First-principles data

## Sc4CoRu3C8 (I-42m)
r2SCAN+rVV10 results
density of states within about 0.4 eV of the Fermi level: 0.417 states/eV per atom
energy of mixing from ScRuC2 and ScCoC2 in the P4/nmm structure: -1.109 meV/atom

## TaNb2C3 (C2/m), neutral V(Nb) (site 3 of 3), 36-atom supercell
HSEsol results
density of states within about 0.4 eV of the Fermi level: 0.233 states/eV per atom

## YRuCo2Ga4 (R-3m), Sn(Ga) (13-fold site), 1-in-16 replacement
BEEF-vdW results
density of states within about 0.4 eV of the Fermi level: 0.568 states/eV per atom

## Nb2BAs (P6_3/mmc), P(As), 1-in-8 replacement
mBEEF results
density of states within about 0.4 eV of the Fermi level: 0.281 states/eV per atom

## WB (C2/c), Br(B), 1-in-14 replacement
r2SCAN+SOC results
density of states within about 0.4 eV of the Fermi level: 0.356 states/eV per atom

## Hf6Ta4Ga5Ge (C2), middle pair
N12 results
density of states within about 0.4 eV of the Fermi level: 0.479 states/eV per atom

## Y6SiSe3S2 (C2/m)
r2SCAN results
density of states within about 0.4 eV of the Fermi level: 0.365 states/eV per atom

## Zr3TiCo4Ge4 (Cm)
HSE06 results
density of states within about 0.4 eV of the Fermi level: 0.470 states/eV per atom
energy of mixing from TiCoGe and ZrCoGe in the P63mc structure: -7.135 meV/atom

## CaPtSb (Pnma), As substituting for Sb, 12.5% As
HISS results
density of states within about 0.4 eV of the Fermi level: 0.306 states/eV per atom

## MnFe (R-3m)
PBEsol results
density of states within about 0.4 eV of the Fermi level: 1.341 states/eV per atom
spin polarisation near the Fermi level: 54.49 %
largest spin moment on one atom: 1.620 μB
magnetocrystalline anisotropy (positive for an easy axis): 0.000 meV/atom
magnetocrystalline anisotropy per volume (positive for an easy axis): 0.001 MJ/m³
orbital moment of the most magnetic element: 0.032 μB

## Ge6Si5C3 (Cm), neutral Ge vacancy (site 6 of 6), 28-atom cell
PBEsol results
density of states within about 0.4 eV of the Fermi level: 0.134 states/eV per atom

## CrRu2Zn (P4/mmm)
HSEsol results
density of states within about 0.4 eV of the Fermi level: 0.447 states/eV per atom